crystal	case	functional	remark	result
Ru(CH3NC(CH3)NCH2)(Me-amd)(CO)2 adsorbed on Ru(0001) precovered with 12.6 Si per nm²	1.59 nm² cell, Me-amd: N,N'-dimethylacetamidinate	optB88-vdW//rev-vdW-DF2	the same calculation in rev-vdW-DF2 missed its lab check on clean surfaces; the surface itself rearranges; the layer rearranges into a higher form than its reference, and a lower one may exist; an adsorbed state may be short-lived; the layer has a lower arrangement that the search missed; the search may have missed a lower arrangement of the layer	ΔE_form, energy zero set by solid Ru and CH₄, NH₃, H₂O and H₂ gases 9.98 eV
interstitial H in amorphous Sn-Zn oxide (Sn:Zn = 1:2)	mean over sites, Fermi level at the conduction band minimum, against ½H2	HSE06 (relaxed in HSE06)	a learned potential made the glass; not checked against measurements	formation energy of the defect in the +1 charge state -0.68 eV